Calculated properties

compound; symmetry; system; method; remark; activation energy for diffusion with a frozen-in vacancy concentration [eV]
PtAl₂; No. 225; vacancy-mediated In diffusion, on Al's site, paired with a vacancy of Al; RPBE on r²SCAN geometries; the same calculation in r2SCAN missed its lab check; 0.69
TaN; P-62m; Pt migration by the vacancy mechanism, on Ta's site, paired with a vacancy of Ta; PBEsol on r²SCAN geometries; "the same calculation in r2SCAN missed its lab check; may not be converged with the cell's size"; 3.68
NbC; No. 225; vacancy-mediated Y diffusion, on Nb's site, paired with a vacancy of Nb; optB86b-vdW on r²SCAN geometries; the same calculation in r2SCAN missed its lab check; 5.06
V₂AlC; No. 194; vacancy-mediated Sc diffusion, on Al's site, paired with a vacancy of Al; PBEsol on r²SCAN geometries; "the same calculation in r2SCAN missed its lab check; an upper bound"; 0.88